the BCl(PH3) + Cl⁺ + 2e⁻ channel in the electron ionization of gas-phase BCl2(PH3) was studied in CCSD(T)//ωB97X-D3(BJ) (remark: not checked against measurements; a ground state's spin is unsure; a ligand is only loosely held, with no true bond), where its thermochemical threshold energy at 0 K equals 16.99 eV.
Within B2GP-PLYP-D3(BJ)//ωB97X-D3(BJ), HfCl4⁻ formation from gaseous HfCl4(OH2) by electron-induced dipolar dissociation with loss of H2O⁺ (remark: not checked against measurements) is found to have a thermochemical threshold energy at 0 K of 12.05 eV.
the SiH2(OSiH3) + H⁺ + 2e⁻ channel in the electron ionization of gas-phase (SiH3)2O was studied in ωB97M-V//ωB97X-D3(BJ) (remark: not checked against measurements), where its thermochemical threshold energy at 0 K equals 17.42 eV.
the gas-phase dissociative electron attachment e⁻ + ZrCpCl → ZrCl⁻ + Cp was studied in r2SCAN-D4//ωB97X-D3(BJ) (remark: not checked against measurements), where its thermochemical threshold energy at 0 K equals 3.85 eV.
Within B2GP-PLYP-D3(BJ)//ωB97X-D3(BJ), the gas-phase DEA channel Li(OH) + e⁻ → Li⁻ + OH (remark: not checked against measurements) is found to have a thermochemical threshold energy at 0 K of 3.89 eV.
the Te(OH)⁻ + O dissociation channel of electron attachment to an isolated TeO(OH) molecule was studied in B2GP-PLYP-D3(BJ)//ωB97X-D3(BJ) (remark: not checked against measurements), where its thermochemical threshold energy at 0 K equals 2.05 eV.
gas-phase dissociative attachment (e + Pt(C2H4)(CO)2 → CO + Pt(C2H4)(CO)⁻) was studied in PBE0-D3(BJ)//ωB97X-D3(BJ) (remark: not checked against measurements), where its thermochemical threshold energy at 0 K equals 0.72 eV.
the gas-phase dissociative electron attachment e⁻ + GaMe2(PH3) → GaMe(PH3) + CH3⁻ was studied in B2GP-PLYP-D3(BJ)//ωB97X-D3(BJ) (remark: not checked against measurements), where its thermochemical threshold energy at 0 K equals 1.59 eV.
the gas-phase electron-impact dissociative ionization e + SnF2(NH2) → SnF(NH2)⁺ + F + 2e was studied in PBE0-D3(BJ)//ωB97X-D3(BJ) (remark: not checked against measurements), where its thermochemical threshold energy at 0 K equals 11.91 eV.
Within r2SCAN-D4//ωB97X-D3(BJ), the gas-phase dissociative electron attachment e⁻ + Al(OMe)3 → Al(OMe)2 + OCH3⁻ (remark: not checked against measurements) is found to have a thermochemical threshold energy at 0 K of 3.19 eV.
the gas-phase dissociative ionization e⁻ + Si(NEtMe)(OMe)2 → Si(OMe)2⁺ + NEtMe + 2 e⁻ was studied in PBE0-D3(BJ)//ωB97X-D3(BJ) (remark: not checked against measurements), where its thermochemical threshold energy at 0 K equals 10.37 eV.
the reaction TeO2(OH)(g) + e⁻ → TeO(OH)(g) + O⁻(g) was studied in CCSD(T)//ωB97X-D3(BJ) (remark: not checked against measurements), where its thermochemical threshold energy at 0 K equals 1.15 eV.
Within r2SCAN-D4//ωB97X-D3(BJ), the gas-phase dissociative ionization e⁻ + Rh(chd) → Rh⁺ + chd + 2 e⁻ (chd: 1,3-cyclohexadiene) (remark: not checked against measurements; an atom's spin-orbit lowering may be too small) is found to have a thermochemical threshold energy at 0 K of 9.90 eV.
the gas-phase dissociative ionization e⁻ + WO(OMe)2 → WO(OMe) + OCH3⁺ (rearranged) + 2 e⁻ was studied in r2SCAN-D4//ωB97X-D3(BJ) (remark: not checked against measurements), where its thermochemical threshold energy at 0 K equals 12.12 eV.
the gas-phase dissociative electron attachment e⁻ + AsH(NHMe)2 → AsH(NHMe)⁻ + NHMe was studied in CCSD(T)//ωB97X-D3(BJ) (remark: not checked against measurements), where its thermochemical threshold energy at 0 K equals 1.74 eV.
the gas-phase dissociative electron attachment e⁻ + Ta(iPr)Cl4 → TaCl4 + iPr⁻ was studied in PBE0-D3(BJ)//ωB97X-D3(BJ) (remark: not checked against measurements), where its thermochemical threshold energy at 0 K equals 2.43 eV.
the gas-phase ion-pair formation e⁻ + PH2I → PH2⁺ + I⁻ + e⁻ was studied in B2GP-PLYP-D3(BJ)//ωB97X-D3(BJ) (remark: not checked against measurements), where its thermochemical threshold energy at 0 K equals 8.95 eV.
Within r2SCAN-D4//ωB97X-D3(BJ), dissociative electron attachment to gas-phase MgS yielding S⁻ and Mg (remark: not checked against measurements) is found to have a thermochemical threshold energy at 0 K of 0.20 eV.
the gas-phase electron-impact dissociative ionization e + RhOF2 → RhF2⁺ + O + 2e was studied in r2SCAN-D4//ωB97X-D3(BJ) (remark: not checked against measurements), where its thermochemical threshold energy at 0 K equals 14.29 eV.
Within r2SCAN-D4//ωB97X-D3(BJ), the gas-phase dissociative electron attachment e⁻ + PhCN → C7H4N (SMILES N#Cc1[c]cccc1) + H⁻ (parent molecule: benzonitrile) (remark: not checked against measurements) is found to have a thermochemical threshold energy at 0 K of 3.95 eV.
the WH2Cl2 + Cl⁺ + 2e⁻ channel in the electron ionization of gas-phase WH2Cl3 was studied in B2GP-PLYP-D3(BJ)//ωB97X-D3(BJ) (remark: not checked against measurements; a structure keeps a stray imaginary mode), where its thermochemical threshold energy at 0 K equals 16.53 eV.
Within CCSD(T)//ωB97X-D3(BJ), the reaction IrFCl3(g) + e⁻ → IrFCl2(g) + Cl⁻(g) (remark: not checked against measurements) is found to have a thermochemical threshold energy at 0 K of -1.19 eV.
Within r2SCAN-D4//ωB97X-D3(BJ), the gas-phase dissociative ionization e⁻ + CuCl(C2Me2) → CuCl + MeC≡CMe⁺ + 2 e⁻ (C2Me2: 2-butyne) (remark: not checked against measurements) is found to have a thermochemical threshold energy at 0 K of 11.12 eV.
Within PBE0-D3(BJ)//ωB97X-D3(BJ), the reaction IrBr(CO)(g) + e⁻ → Ir(CO)(g) + Br⁻(g) (remark: not checked against measurements) is found to have a thermochemical threshold energy at 0 K of -0.28 eV.